Simulation summary

At the PBEsol on HSE06 geometries level, a magnesium-on-indium substitution neighboring an aluminum-on-indium substitution (MgIn–AlIn) in bixbyite indium oxide (charge 0, spin 1/2, on the In site with 6 O at a mean 2.18 Å and the In site with 6 O at a mean 2.19 Å, about C1 symmetry, nucleus: In with 6 O at 2.12 to 2.26 Å, 2.26 Å from the atom with the most spin) (remark: a lower, rearranged state exists) shows a NQCC of ¹¹⁵In of -149 MHz and a Voronoi spin population of the atom of -0.005 electrons.

At the r2SCAN on HSE06 geometries level, a niobium-on-tin substitution neighboring an indium-on-tin substitution (NbSn–InSn) in rutile tin dioxide (charge +1, spin 1/2, about Cs symmetry, nucleus: In with 6 O at 2.09 to 2.28 Å, part of the defect, 2.28 Å from the atom with the most spin) shows a NQCC of ¹¹⁵In of 195 MHz and a Voronoi spin population of the atom of -0.005 electrons.

According to PBEsol on HSE06 geometries, the indium vacancy neighboring a nitrogen-on-oxygen substitution (VIn–NO) in IGZO (InGaZnO4) (space group P2/m) (Ga and Zn ordered in rows, charge -1, spin 1/2, on the In site with 6 O at a mean 2.19 Å and the O site with 1 Ga and 3 In at a mean 2.15 Å, about C1 symmetry, nucleus: In with 5 O at 2.10 to 2.27 Å and 1 N at 2.23 Å, 2.23 Å from the atom with the most spin) (remark: this charge is never the stable one) has a NQCC of ¹¹⁵In of -84.0 MHz and a Voronoi spin population of the atom of 0.000 electrons.